Calculated properties

| Formula | Symmetry | Method | Mass density [g/cc] | Energy above the convex hull of competing phases [meV atom⁻¹] | Atomisation energy per atom [eV atom⁻¹] |
|---|---|---|---|---|---|
| silicon nitride imide | Cmc2_1, no. 36 | r2SCAN | 2.74 | -20 | 5.43 |